crystal; system; method; remark; result
a-InGaZnO4 at a low density of 5.53 g/cm³; O atom (bonded to 3 In at 2.03 to 2.19 Å), pristine, quenched model 4; HSE06 on r²SCAN geometries; "such values missed their lab check; a learned potential made the glass"; C_Q (e²qQ/h) of ¹⁷O -2.98 MHz
amorphous In-Zn oxide (In:Zn = 1:3); "O atom (bonded to 1 In and 3 Zn; 3.95 Å from the defect) at interstitial H (charge +1; as a hydroxyl; nearest metals Zn at 2.4 Å, Zn at 2.5 Å, Zn at 2.5 Å, Zn at 2.5 Å and In at 2.6 Å)"; LAK on r²SCAN geometries; "such values missed their lab check; a learned potential made the glass"; C_Q (e²qQ/h) of ¹⁷O 1.70 MHz
amorphous mixed oxide of indium, gallium and zinc in the atomic proportions 5:1:6; "O atom (bonded to 1 In and 3 Zn; 3.47 Å from the defect) at interstitial H (charge -1; as H on metal; nearest metals Zn at 1.7 Å, Zn at 1.8 Å, Zn at 2.7 Å, Zn at 3.1 Å and Zn at 3.2 Å)"; LAK on r²SCAN geometries; "such values missed their lab check; a learned potential made the glass; usually not the lowest form at this charge"; C_Q (e²qQ/h) of ¹⁷O -2.74 MHz
amorphous mixed oxide of indium, gallium and zinc in the atomic proportions 2:1:1; O atom (bonded to 2 In and 1 Ga at 1.83 to 2.10 Å), pristine, quenched model 7; DFT-r2SCAN; "such values missed their lab check; a learned potential made the glass"; "C_Q (e²qQ/h) of ¹⁷O 4.64 MHz; quadrupole asymmetry parameter η 0.45"
amorphous In-Zn oxide (In:Zn = 1:1); "O atom (bonded to 2 In and 2 Zn; 3.11 Å from the defect) at an O vacancy holding one H (charge +1; as H on metal; the missing O was bonded to 3 In and 1 Zn; nearest metals Zn at 1.9 Å, In at 2.2 Å, In at 2.6 Å, In at 2.7 Å and Zn at 2.7 Å)"; DFT-r2SCAN; "such values missed their lab check; a learned potential made the glass"; "C_Q (e²qQ/h) of ¹⁷O -1.80 MHz; quadrupole asymmetry parameter η 0.66"
amorphous mixed oxide of indium, gallium and zinc in the atomic proportions 3:1:2; O atom (bonded to 3 In and 1 Zn at 1.87 to 2.59 Å), pristine, quenched model 1; r²SCAN with semicore states; "such values missed their lab check; a learned potential made the glass"; C_Q (e²qQ/h) of ¹⁷O 4.07 MHz